Computed values

formula	symmetry	case	theory	remark	formation energy E_f [eV]
Ba6RhSb2	P31m	neutral C interstitial, 27-atom cell, from the pure elements	r²SCAN	doubtful: it includes the strain energy of another functional's geometry	0.37
Au3Pd	Pmm2	neutral V_Pd center, 32-atom host supercell, Au-rich regime	r²SCAN+D3(BJ)	-	0.85
HgC4N2H4Br2	C2/m	neutral Br vacancy, 26-atom cell, from the pure elements	SevenNet-0+D3(BJ) (machine-learned potential)	doubtful: it relaxed to a cell whose proportions differ from the given one's by over 8%	1.11
W5MoAl2	P-4m2	neutral Mo vacancy, 32-atom cell, from the pure elements	BEEF-vdW	doubtful: it includes the strain energy of another functional's geometry	3.51
AgCo3Nb2	Ama2	neutral Nb_Ag center, pure-element reservoirs, 36-atom supercell	HSE	doubtful: it includes the strain energy of another functional's geometry	-12.50
W2ZnLa2Ba2O12	R-3	neutral V_La center, pure-element reservoirs, 38-atom supercell	r²SCAN+D3(BJ)	doubtful: it includes the strain energy of another functional's geometry	14.14
ZrHf2S4Se2	P-3m1	neutral V_Se center, pure-element reservoirs, 36-atom supercell	DFT-LDA	doubtful: it includes the strain energy of another functional's geometry	3.51
ordered In0.625Ga0.375As	Pm	neutral Ga_In center (site 2 of 5), pure-element reservoirs, 32-atom supercell	GGA-PBEsol	-	-0.18
Co6AlGe	P4/mmm	neutral Al-on-Co antisite (site 3 of 3), 32-atom cell, from the pure elements	GGA-PBEsol	-	0.41
ScNi2Zn10	P-1	neutral Sc-on-Ni antisite (site 2 of 2), 26-atom cell, from the pure elements	r²SCAN	-	1.03
Sr3IrN3	P63/m	neutral O interstitial, 28-atom cell, from the pure elements	HSE	doubtful: it includes the strain energy of another functional's geometry	-3.98
Mn3CrHf2	R-3m	neutral V_Mn center, pure-element reservoirs, 24-atom supercell	SevenNet-l3i5 (machine-learned potential)	-	2.04
In2Sc6N	Fm-3m	neutral H_i center, pure-element reservoirs, 36-atom supercell	r²SCAN	-	-0.70
Ca2RhPd3Ge4	P-4m2	neutral Rh vacancy, 40-atom cell, from the pure elements	r²SCAN	-	2.09
Sr2ZnGa2	C2/m	neutral Zn vacancy, 30-atom cell, from the pure elements	GGA-PBEsol	-	1.07
PtV15	Pm-3m	neutral Pt_V center (site 1 of 4), 32-atom host supercell, V-rich regime	PET-OMat-S (machine-learned potential)	-	0.67